La₂Al₂TeSe₅ (Amm2) by hybrid DFT (HSE06) -> calculated minimum direct energy gap 0.87 eV